With PBEsol, we obtain for CaSnO2 [P4mm] a mean atomic volume of 17.5 Å³/atom. Calculations on a substitutional Sc impurity at the Mo site in MoVS₂Se₂ [P-6m2, #187] (biaxially strained by +2.4% in the ordered crystal's own (0001) plane, 1 out of 4) with PBE+D3(BJ) yield a cell parameter a of 3.284 Å, a lattice parameter c of 11.92 Å, an average distance from the dopant site to its 6 nearest neighbors of 2.502 Å and a ΔV/V (per-atom volumes) of -1.734 %. Calculations on an ultrathin sheet of Sn₂TiS₆ [C2/m, #12] (1-layer-thick film) with optB88-vdW yield an ionization potential (IP) of 6.71 eV. With HSE06, we obtain for a lanthanum oxytelluride(101) slab [I4/mmm, #139] (d_slab = 3.9 Å) a calculated smallest valence-to-conduction band gap at the same k-point of 2.602 eV. With PBE+D3(BJ), we obtain for a substitutional In impurity at the Sn site in SnTiS₂Se₂ [P3m1, #156] (1 out of 4) a substitution energy of 0.43 eV. Calculations on a GaLa₃(111) slab [Pm-3m, #221] (d_slab = 14.3 Å) with PBE yield a surface energy σ of 0.72 J/m². Calculations on a rutile-type silica(100) slab (d_slab = 4.2 Å) with PBE0@PBE yield an EA of 3.39 eV. In experiments on SiO2 (amorphous), the electron affinity is 0.9 eV (300 K, approximate). With SCAN, we obtain for a substitutional Cd impurity at the Al site (site 3 of 4) in ordered AlSe₀.₇₅S₀.₂₅ [P3m1, #156] (1 out of 16) (remark: doubtful) a total spin magnetic moment of the cell of 1 μB. With PBEsol, we obtain for a hafnium oxide(100) slab [P4₂/nmc, #137] (d_slab = 5.4 Å) a calculated smallest valence-to-conduction band gap at the same k-point of 2.559 eV. Experiment gives bulk HfO2 (phase not stated) a smallest direct gap of 5.9 eV. With SevenNet-l3i5 (machine-learned potential), we obtain for LaSi₂TaO₈ [I-4m2, #119] a ΔH_f of -2.84 eV atom⁻¹. Calculations on a neutral Li interstitial in VS₂O₈ [R3, #146] (supercell size: 33 atoms, reference: pure elements) with PBE yield a defect formation enthalpy ΔH_f of -4.84 eV. With PBEsol, we obtain for RuCoWZr₃Si₃ [Pm, #6] an average DOS within approximately ±0.4 eV of the Fermi level of 0.487 states/eV per atom and a mixing enthalpy with respect to Amm2 Zr₃WRu₂Si₃ and Amm2 Zr₃WCo₂Si₃ of -0.023 meV atom⁻¹. With r²SCAN, we obtain for an ordered Sn₀.₅Ge₀.₂₅Si₀.₂₅(11-20) slab [R3m, #160] (4.2 Å thick hydrogen-passivated film) (remark: doubtful: it includes the strain energy of another functional's geometry) a γ (relative to bulk and molecular H₂) of 0.198 J/m². With HSEsol, we obtain for an InAl₃P₂Sb₂(010) slab [Cm, #8] (d_slab = 10.6 Å) an EA of 4.21 eV. Calculations on a neutral Mg-on-I antisite in CdI2-type MgI2 [P-3m1] (27-atom cell) with r²SCAN yield a largest on-site spin moment of 0.038 μB. Calculations on an ultrathin sheet of Mo₃SSe₃Te₂ [Cm, #8] (1-layer-thick film) with HSE06@PBE yield a calculated smallest valence-to-conduction band gap at the same k-point of 1.920 eV.